Computed values

C10H17O2PS (#5) by r2SCAN+rVV10 shifted to the HSE06 gap → refractive index at long wavelengths 1.68, electronic permittivity 2.83, refractive index at 589 nm 1.70, birefringence at long wavelengths 0.103, birefringence at 589 nm 0.114, Abbe number 47
In3 Sc12 Sn1 (#123) by r2SCAN meta-GGA → mean Bader charge (Sc) 0.86 e, mean Bader charge (In) -2.44 e, mean Bader charge (Sn) -2.41 e
Ag3 Ca2 Y1 (#65) by r2SCAN meta-GGA → colour CIELAB (L*) 78, colour CIELAB (a*) -9, colour CIELAB (b*) 13, colour CIELAB (C*) 16
Al1 Y7 (#225) by r2SCAN meta-GGA → electrons per atom (filled shells, Y 4d) 2.0, band centre from the Fermi level (filled shells, Y 4d) -0.91 eV, electrons per atom (filled shells, Al 3p) 2.6, band centre from the Fermi level (filled shells, Al 3p) -1.46 eV
Au11 Ge1 Sr1 (#12) by r2SCAN meta-GGA → states at Fermi level with spin-orbit coupling 0.29 per eV per atom
Fe1 Mg3 O4 (#11) by r2SCAN+U → mean electron effective mass 11.00 electron masses
ximengite (BiPO4) by r2SCAN meta-GGA → distance to the next valence band 0.00 eV
Ni1 P2 Rb2 (#63) by r2SCAN+rVV10 → mean electron effective mass 1.10 electron masses
F3 Fr1 Hg1 (#221) by r2SCAN shifted to the HSE06 gap → direct absorption at 589 nm 0.00 per μm, efficiency of an ideal solar cell 0.5 μm thick by direct absorption 0.0 %
C18H16Cl2 (P-1) by r2SCAN meta-GGA → r2SCAN gap without the coupling 3.25 eV
Ti10ZnSb5 (I422) by r2SCAN meta-GGA → plasma frequency 2.09 eV, rms Fermi velocity 1.93 ×10⁵ m/s, resistivity times mean free path 24.4 ×10⁻¹⁶ Ω m², lowest plasma frequency 1.54 eV, highest plasma frequency 2.89 eV, resistivity times mean free path along best axis 14.3 ×10⁻¹⁶ Ω m²
La4Bi2O (I4/mmm) by r2SCAN+rVV10 → nearest neighbours (La–O) 2.40 Å, nearest neighbours (La–Bi) 3.33 Å